A Ga atom (with a share of the trapped electrons; neighbours O at 1.82, 1.88 and 1.90 Å; nearest metal Zn at 2.59 Å; 1.62 Å from the defect) at an O vacancy (charge 0; the missing O was bonded to 2 Ga and 1 Zn; nearest metals Zn at 1.3 Å, Ga at 1.6 Å, Ga at 1.7 Å, Ga at 3.5 Å and In at 3.8 Å) in amorphous InGaZnO4 of low density (4.75 g/cm³) was studied in HSE06 on r2SCAN geometries (remark: such values missed their lab check; a learned potential made the glass), where its quadrupole coupling C_Q of ⁷¹Ga equals -11.9 MHz and its field-gradient asymmetry η equals 0.57.